First-principles data

* first intermediate in the aqueous cleavage of the Ge-H bond of GeH3-H by OH⁻ with N(CH3)4⁺, 3 further explicit waters, etchant at 1 mol/L, its parts already together, associative path; at this point: adduct: ωB97M-V/SMD//B3LYP-D4 Ge-H Wiberg bond order (bond to the leaving group) 0.76, intrinsic atomic orbital charge on the central Ge 0.49 e, intrinsic atomic orbital charge on the leaving H -0.26 e, Ge-O Wiberg bond order (new bond) 0.28
* transition state in the aqueous cleavage of the Ge-H bond of GeH2(SiH3)-H (a cluster model of SiGe) by F⁻ with NH4⁺, 3 further explicit waters, etchant at 1 mol/L, its parts already together, direct path with no adduct; at this point: Ge-F forms, Ge-H breaks and H transfer: ωB97M-V/SMD//B3LYP-D4 Ge-H Wiberg bond order (bond to the leaving group) 0.28, intrinsic atomic orbital charge on the central Ge 0.56 e, intrinsic atomic orbital charge on the leaving H -0.22 e, Ge-F Wiberg bond order (forming bond) 0.38